DFT results

* alpha-SnO (P4/nmm, No. 129), Tl replacing Sn, 12.5% Tl doping: OFR2 average DOS within approximately ±0.4 eV of the Fermi level 0.109 states/eV per atom
* Y3Rh2AuIn3 (P31m, No. 157), neutral In antisite on the Rh site, 27 atoms per supercell: HISS average DOS within approximately ±0.4 eV of the Fermi level 0.460 states/eV per atom